TaRhGe (#62) (r2SCAN-relaxed structure, b < a < c) was studied in PBEsol, where its specific Sharvin conductance, (111) plane equals 0.136 ×10¹⁵ S/m².
The carbon–silicon complex (C_N–Si_Al) in aluminium nitride (charge 0, atom: C with 1 Si at 1.78 Å and 3 Al at 1.93 to 1.95 Å, part of the defect) was studied in HSE06 ΔSCF on r²SCAN geometries (remark: such values missed their lab check), where its C 1s binding energy minus that of carbon substituting for nitrogen in charge state -1 equals 1.26 eV.
Within PBEsol ΔSCF on HSE06 geometries, an O atom (bonded to 4 Hf at 2.07 to 2.31 Å; 5.6 Å into the amorphous HfO2 from the interface) in a stack of bilayer of a-HfO2 on top of a-SiO2 (remark: atoms' shifts narrowly missed their lab check; one small model of the interface) is found to have a ΔEB(O 1s) referenced to the average line position inside the a-HfO2 layer of -0.04 eV, an initial-state (IS) term of the O 1s core-level shift (CLS) with the mean line inside the amorphous HfO2 taken as zero of 0.02 eV and an O 1s binding-energy shift due to final-state effects (reference: average line inside the amorphous HfO2 film) of -0.06 eV.
SiCl2 adspecies on the Si-terminated (011) surface of IrSi (cell axes b < a < c) was studied in optB88-vdW//rev-vdW-DF2 (remark: the same calculation in rev-vdW-DF2 missed its lab check on binding energies; some starts fell apart, so it may be short-lived), where its ΔG of adsorption at 200 °C and a pressure of 10 Pa, harmonic adsorbate model equals -1.63 eV, its ΔG of adsorption at 300 °C and a pressure of 10 Pa, harmonic adsorbate model equals -1.37 eV and its ΔG of adsorption at 400 °C and a pressure of 10 Pa, harmonic adsorbate model equals -1.11 eV.
Within HSE06 ΔSCF on r²SCAN+rVV10 geometries, a C atom (in C10H24N3W; bonded to N and 3 C; one of 2 alike) of the adsorbed product of the step O-H* + W(NtBu)2(NMe2)2 → O-W(NtBu)2(NMe2)* + HNMe2 on α-cristobalite SiO2(101) with 4.9 single silanols per nm² (coverage 0.61 per nm²) (remark: not checked against measurements; the product may have lower forms) is found to have a core-level C 1s binding-energy shift (relative to C bonded to N and 3 C in gaseous W(NtBu)2(NMe2)2) of 0.16 eV.
An In atom (neighbours O at 2.19, 2.20, 2.21, 2.21, 2.23 and 2.29 Å; nearest metal Zn at 3.25 Å; 3.28 Å from the defect) at interstitial H (charge 0; as H on metal; nearest metals Zn at 1.8 Å, Zn at 1.9 Å, In at 2.0 Å, Zn at 2.4 Å and Ga at 3.2 Å) in amorphous In-Ga-Zn oxide (In:Ga:Zn = 2:1:1) was studied in LAK on r²SCAN geometries (remark: a learned potential made the glass; this form is never the stable one in HSE06), where its Ns↑ − Ns↓ in the atom's PAW sphere equals -0.002 electrons, its p-orbital spin population in the atom's PAW sphere equals -0.002 electrons and its local d spin magnetization in the PAW sphere equals 0.001 electrons.
Within optB88-vdW//rev-vdW-DF2, CH3CO adsorbed on CoSi2(110) exposing both Co and Si atoms (remark: the same calculation in rev-vdW-DF2 missed its lab check) is found to have a ΔE_form with CH4, H2O and H2 gases as the energy reference of 1.35 eV.
Within LDA, wurtzite AlN with 16.7% Ca and 16.7% Ti on the cation sublattice ((0001) layer biaxially strained by -1%, one quasi-random Al32Ca8Ti8N48 structure, one polar domain) (remark: not checked against measurements) is found to have an elastic stiffness constant C11 of 294 GPa, an elastic stiffness constant C12 of 147 GPa, an elastic stiffness constant C13 of 124 GPa, an elastic stiffness constant C33 of 251 GPa and an elastic stiffness constant C44 of 77 GPa.
Within PBEsol, monolayer CuInP2S6 in the CuInP2S6-type structure (fixed-cell homogeneous polarization reversal path at a biaxial strain of +2%) (remark: not checked against measurements) is found to have a switching barrier of 243.29 meV per 10-atom cell.
Within detailed balance with unit sticking on optB88-vdW//rev-vdW-DF2, Al(CH3)Cl2* on γ-TiAl(110) with Al termination (remark: the same calculation in rev-vdW-DF2 missed its lab check on binding energies) is found to have a log10 of the desorption rate constant in s⁻¹ at 200 °C of -0.6, a log10 of the desorption rate constant in s⁻¹ at 300 °C of 2.5 and a log10 of the desorption rate constant in s⁻¹ at 400 °C of 4.6.
Within HSE06-D3(BJ) on r²SCAN+rVV10 geometries, single-layer GaS topped by a parallel PtS2 monolayer that slides to take the stacking sequence from AbbA BcA to AbbA CaB (stacking sequence read from the bottom up, capital letters denote anions, lattice-matched by strain) (remark: not checked against measurements) is found to have a change in electrostatic potential difference across the slab (vacuum above minus vacuum below) of 89.9 mV and a switchable 2D polarization (half the absolute change in out-of-plane dipole moment per unit area) of 0.398 pC/m.
polar o-phase (Pca21) HfO2 containing uncompensated O vacancies at a site concentration of 1.56% (Hf32O63 cell relaxed to zero stress, spatially uniform P reversal passing through the tetragonal configuration) was studied in LDA (remark: not checked against measurements), where its ferroelectric switching barrier equals 77.4 meV per formula unit, its end-point energy difference of the switching path (final minus initial) at fixed dopant arrangement equals 0.1 meV per formula unit and its half of the polarisation reversal 2P_s along the c-axis equals 57.6 μC/cm2.
Within LAK on r²SCAN geometries, an O atom (bonded to 3 In and 1 Ga; 3.14 Å from the defect) at an O vacancy (charge +2; the missing O was bonded to 2 In and 1 Ga; nearest metals In at 2.2 Å, In at 2.2 Å, Ga at 2.3 Å, Ga at 3.5 Å and Ga at 3.5 Å) in amorphous In-Ga oxide (In:Ga = 1:1) (remark: such values missed their lab check; a learned potential made the glass) is found to have a ¹⁷O quadrupole coupling constant (C_Q) of 3.13 MHz.
A surface Mo atom (bonded to 10 Mo, and to Cl of the adsorbate; 0.1 Å above the adsorbate-free surface's top heavy atom; one of 5 alike) beside the adsorbed product of the step TaCl5 → TaCl4* + Cl* on adsorbate-free Mo(110) (adsorption density 0.89 nm⁻²) was studied in r²SCAN ΔSCF on r²SCAN+rVV10 geometries (remark: its lab check passed, but had no case like this; the product may have lower forms), where its Mo 3d5/2 core-level binding energy (CLBE, Fermi-level reference, aligned to one measured peak) equals 227.72 eV, its ΔBE(Mo 3d5/2) vs. the substrate peak equals -0.18 eV, its initial-state contribution to the Mo 3d5/2 core-level shift relative to the substrate peak equals -0.03 eV and its core-hole screening contribution to the Mo 3d5/2 BE shift relative to the substrate signal equals -0.15 eV.
Within harmonic transition-state theory on r²SCAN+rVV10//rev-vdW-DF2, the reaction Ru(cyclo[CCHCHCHCHCH])(chd)* → Ru(chd)* + cyclo[CCHCHCHCHCH]* on Ru(0001) precovered with 7.5 CO per nm² (1.59 nm² cell, chd: 1,3-cyclohexadiene) (remark: the same calculation in rev-vdW-DF2 missed its lab check on clean surfaces' barriers) is found to have a log10(k1/s⁻¹), forward step, T = 200 °C of 6.9, a log10(k1/s⁻¹), forward step, T = 300 °C of 7.9, a log10(k1/s⁻¹), forward step, T = 400 °C of 8.6 and a log10 of the reverse rate coefficient in s⁻¹ per surface site at 300 °C, for unit coverages of the reacting species of 8.2.
Within LAK ΔSCF on r²SCAN geometries, an O atom (neighbours Ga at 1.84 Å (which has 4 O), Zn at 1.99 Å (4 O), Zn at 2.04 Å (4 O); 1.84 Å from the defect) at an O vacancy holding one H (charge +1; as H on metal; the missing O was bonded to 1 In and 2 Zn; nearest metals Zn at 1.8 Å, In at 2.2 Å, Zn at 2.3 Å, In at 2.8 Å and Ga at 3.1 Å) in amorphous InGaZnO4 cooled from the melt at 270 K/ps (remark: not checked against measurements; a learned potential made the glass; includes a lasting rearrangement of the glass; without the cell's charged background, about 0.2 eV higher per unit of positive charge) is found to have an EB(O 1s) − ⟨EB(O 1s, defect-free film)⟩ of 0.04 eV.